Simulation summary

| crystal | space group | system | theory | remark | highest zone-center phonon frequency [cm-1] |
|---|---|---|---|---|---|
| CaNi3ZnAl | P2/m | -1.5% uniaxial strain along [100], other dimensions held | r2SCAN | without LO-TO splitting | 379 |